Calculated properties

When Ba<sub>6</sub>O<sub>5</sub>F [C2/m] (300 K) is calculated with r2SCAN meta-GGA (remark: metallic, and in good metals electrons carry most of the heat; the lattice part leaves out scattering by electrons, so may be too high), the phononic part of the thermal conductivity for heat flow along the crystallographic a axis is 3.7 W/m·K, the κ<sub>L</sub> along b is 3.5 W/m·K and the c-axis lattice thermal conductivity is 3.8 W/m·K.
We ran r2SCAN meta-GGA on Ba3InRhO6 [R-3c] (at 600 K) and found that its phononic part of the thermal conductivity for heat flow along the crystallographic a axis is 2.4 W/m·K, its κ<sub>L</sub> along b is 2.4 W/m·K and its c-axis lattice thermal conductivity is 4.1 W/m·K.
When Sr3AlAs3 [Cmce] (at 300 K) is calculated with r²SCAN+rVV10, the lattice contribution to the thermal conductivity is 1.8 W/m·K, the lattice contribution to thermal conductivity in the isotopically pure limit is 1.8 W/m·K, the lattice thermal conductivity at a grain size of 100 nm is 1.3 W/m·K, the thermal diffusivity of the lattice is 1.3 mm²/s, the C<sub>V</sub> per unit volume is 1.38 MJ/(m³ K) and the mode-heat-capacity-weighted average anharmonic linewidth as a percentage of frequency is 1.4.
When SnSrS<sub>3</sub> [Cmcm] (300 K) is calculated with r2SCAN meta-GGA, the phononic part of the thermal conductivity for heat flow along the crystallographic a axis is 5.2 W/m·K, the κ<sub>L</sub> along b is 2.5 W/m·K and the c-axis lattice thermal conductivity is 3.8 W/m·K.
When Sn<sub>2</sub>TiO<sub>4</sub> [P4<sub>2</sub>/mbc] (300 K) is calculated with r2SCAN meta-GGA, the lattice contribution to the thermal conductivity is 3.3 W/m·K, the lattice contribution to thermal conductivity in the isotopically pure limit is 3.3 W/m·K, the lattice thermal conductivity at a grain size of 100 nm is 2.6 W/m·K, the thermal diffusivity of the lattice is 1.5 mm²/s, the C<sub>V</sub> per unit volume is 2.18 MJ/(m³ K) and the mode-heat-capacity-weighted average anharmonic linewidth as a percentage of frequency is 5.8.
When Re<sub>3</sub>TlSe<sub>4</sub>Cl<sub>2</sub> [P-1] (300 K) is calculated with r²SCAN+rVV10, the lattice contribution to the thermal conductivity is 0.59 W/m·K, the lattice contribution to thermal conductivity in the isotopically pure limit is 0.60 W/m·K, the lattice thermal conductivity at a grain size of 100 nm is 0.48 W/m·K, the thermal diffusivity of the lattice is 0.36 mm²/s, the C<sub>V</sub> per unit volume is 1.64 MJ/(m³ K) and the mode-heat-capacity-weighted average anharmonic linewidth as a percentage of frequency is 2.1.
When BaMgMnTe3 [Cmcm] (at 300 K) is calculated with r²SCAN+rVV10, the phononic part of the thermal conductivity for heat flow along the crystallographic a axis is 1.6 W/m·K, the κ<sub>L</sub> along b is 1.0 W/m·K and the c-axis lattice thermal conductivity is 0.72 W/m·K.
We ran r2SCAN meta-GGA on Ti3Si [P42/n] (at 600 K) (remark: metallic, and in good metals electrons carry most of the heat; the lattice part leaves out scattering by electrons, so may be too high) and found that its lattice contribution to the thermal conductivity is 4.3 W/m·K, its lattice contribution to thermal conductivity in the isotopically pure limit is 4.3 W/m·K, its lattice thermal conductivity at a grain size of 100 nm is 3.1 W/m·K, its thermal diffusivity of the lattice is 1.7 mm²/s, its C<sub>V</sub> per unit volume is 2.46 MJ/(m³ K) and its mode-heat-capacity-weighted average anharmonic linewidth as a percentage of frequency is 1.4.
We ran r2SCAN meta-GGA on InCoLa<sub>3</sub>S<sub>7</sub> [P6<sub>3</sub>] (300 K) and found that its lattice contribution to the thermal conductivity is 1.1 W/m·K, its lattice contribution to thermal conductivity in the isotopically pure limit is 1.1 W/m·K, its lattice thermal conductivity at a grain size of 100 nm is 0.82 W/m·K, its thermal diffusivity of the lattice is 0.65 mm²/s, its C<sub>V</sub> per unit volume is 1.63 MJ/(m³ K) and its mode-heat-capacity-weighted average anharmonic linewidth as a percentage of frequency is 4.3.
We ran r2SCAN meta-GGA on AlZnCe<sub>3</sub>S<sub>7</sub> [P6<sub>3</sub>] (600 K) and found that its phononic part of the thermal conductivity for heat flow along the crystallographic a axis is 0.83 W/m·K, its κ<sub>L</sub> along b is 0.83 W/m·K and its c-axis lattice thermal conductivity is 1.1 W/m·K.
We ran r²SCAN+U on V<sub>2</sub>NiTe<sub>2</sub>O<sub>10</sub> [P-1] (600 K) and found that its phononic part of the thermal conductivity for heat flow along the crystallographic a axis is 2.2 W/m·K, its κ<sub>L</sub> along b is 3.0 W/m·K and its c-axis lattice thermal conductivity is 2.3 W/m·K.
We ran r2SCAN meta-GGA on Ga<sub>3</sub>Na<sub>4</sub>Ge<sub>3</sub>O<sub>12</sub>I [P-43n] (300 K) and found that its lattice contribution to the thermal conductivity is 2.4 W/m·K, its lattice contribution to thermal conductivity in the isotopically pure limit is 2.4 W/m·K, its lattice thermal conductivity at a grain size of 100 nm is 1.6 W/m·K, its thermal diffusivity of the lattice is 1.3 mm²/s, its C<sub>V</sub> per unit volume is 1.84 MJ/(m³ K) and its mode-heat-capacity-weighted average anharmonic linewidth as a percentage of frequency is 2.7.
When Cu2MnAlSe4 [I-4] (at 300 K) is calculated with r2SCAN meta-GGA (remark: metallic, and in good metals electrons carry most of the heat; the lattice part leaves out scattering by electrons, so may be too high), the phononic part of the thermal conductivity for heat flow along the crystallographic a axis is 6.8 W/m·K, the κ<sub>L</sub> along b is 6.8 W/m·K and the c-axis lattice thermal conductivity is 7.3 W/m·K.
When HfMnSr<sub>2</sub>O<sub>6</sub> [C2/m] (600 K) is calculated with r²SCAN+U, the lattice contribution to the thermal conductivity is 2.5 W/m·K, the lattice contribution to thermal conductivity in the isotopically pure limit is 2.5 W/m·K, the lattice thermal conductivity at a grain size of 100 nm is 2.4 W/m·K, the thermal diffusivity of the lattice is 0.78 mm²/s, the C<sub>V</sub> per unit volume is 3.16 MJ/(m³ K) and the mode-heat-capacity-weighted average anharmonic linewidth as a percentage of frequency is 5.6.
We ran r²SCAN+rVV10 on ScBi<sub>3</sub>S<sub>6</sub> [P2<sub>1</sub>/m] (300 K) and found that its lattice contribution to the thermal conductivity is 0.85 W/m·K, its lattice contribution to thermal conductivity in the isotopically pure limit is 0.85 W/m·K, its lattice thermal conductivity at a grain size of 100 nm is 0.79 W/m·K, its thermal diffusivity of the lattice is 0.53 mm²/s, its C<sub>V</sub> per unit volume is 1.61 MJ/(m³ K) and its mode-heat-capacity-weighted average anharmonic linewidth as a percentage of frequency is 6.8.
We ran r²SCAN+U on MnZnMg<sub>6</sub>O<sub>8</sub> [P4/mmm] (600 K) and found that its phononic part of the thermal conductivity for heat flow along the crystallographic a axis is 9.6 W/m·K, its κ<sub>L</sub> along b is 9.6 W/m·K and its c-axis lattice thermal conductivity is 9.8 W/m·K.